a Bi₄Si₃O₁₂(100)/CaMoO₄(001) junction was studied in r2SCAN+rVV10 with HSE06 band edges (remark: this method missed its lab check), where its conduction band offset ΔE_c (positive if lower in CaMoO₄) equals 0.57 eV.

orthorhombic Fe₇Ni₅ intermetallic [Cmmm, orthorhombic] was studied in r2SCAN + spin-orbit coupling, where its magnetocrystalline anisotropy energy per unit volume equals 0.18 MJ/m³, its magnetic anisotropy energy (MAE) equals 0.012 meV per magnetic atom, its magnetocrystalline anisotropy field μ₀H_A equals 0.22 T, its magnetic hardness parameter κ equals 0.23 and its theoretical limit of the magnetic energy product (BH)_max equals 313 kJ/m³.

rhombohedral RuPt₂Sn₄ intermetallic [R-3m, rhombohedral] was studied in r²SCAN, where its principal component of the electric field gradient at the platinum site equals -17.2 ×10²¹ V/m² and its η_Q(Pt) equals 0.00.

Within r²SCAN, cubic titanium vanadium nitride TiV₃N₄ [Pm-3m, cubic] is found to have a Weiss constant θ of -844 K.

Hole carriers in melilite-type Ba₂MgO₇Si₂ was studied in HSE06 + spin-orbit coupling (remark: The holes are so heavy that they may hop rather than move in bands, which the calculation assumes), where its highest power factor normalised by the relaxation time at 900 K equals 11 ×10¹⁰ W/(m K² s).

Within HSE, Zn-site Tm (TmZn) in chalcopyrite Sb₂SiZn (remark: 4f levels left out) is found to have an E_CBM - E(0/1+) of 0.37 eV.

Hole carriers in rhombohedral Bi₂S₂Se [R-3m, rhombohedral] was studied in r2SCAN + spin-orbit coupling (remark: The undoped crystal's own electrons and holes change the coefficient by 10 μV/K or more up to 10¹⁹ per cm³ at 600 K and up to 10²⁰ at 900 K, and the second set's often at heavier doping and lower temperature too. Those values, of which some even have their sign reversed, hang on the gap, and on giving electrons and holes the same relaxation time. r2SCAN usually makes a gap too narrow. HSE06 gives these bands a gap of 0.62 eV), where its Seebeck coefficient S at T = 900 K and doping concentration 1e+18 cm⁻³ equals -78 uV/K and its Seebeck coefficient S at T = 900 K and doping concentration 1e+19 cm⁻³ equals 104 uV/K.

Within r²SCAN, the 197Au nuclear gamma resonance (NGR) spectrum of monoclinic As₂AuLa₂O [C2/m, monoclinic] is found to have a quadrupole splitting (QS) at the Au site of 5.34 mm/s, a principal component of the electric field gradient at the gold site of 49.6 ×10²¹ V/m² and a η_Q(Au) of 0.29.

Within GW (G0W0 from r2SCAN), orthorhombic potassium copper oxide KCuO₂ [Cmcm, orthorhombic] is found to have a computed E_g of 3.2 eV.

The 193Ir Mössbauer spectrum of ZrFeIr4Zn2 [P4/mmm] was studied in r²SCAN, where its quadrupole splitting (QS) at the Ir site equals -0.65 mm/s, its principal component of the electric field gradient at the iridium site equals -3.97 ×10²¹ V/m² and its η_Q(Ir) equals 0.59.

Within r²SCAN, the 189Os nuclear gamma resonance (NGR) spectrum of orthorhombic lutetium osmium boride Lu₂OsB₆ [Pbam, orthorhombic] is found to have an isomer shift δ at the Os site referred to the iridium-189 source of 0.00 mm/s, a signed quadrupole coupling constant (QCC) of Os of 4.62 mm/s, a principal component of the electric field gradient at the osmium site of 6.49 ×10²¹ V/m² and a η_Q(Os) of 0.80.

Nb₂Se₃ on InGaAs₂(001) was studied in r2SCAN with HSE06 band edges (remark: this method failed its lab check), where its electron injection barrier equals -0.02 eV and its hole injection barrier equals 0.54 eV.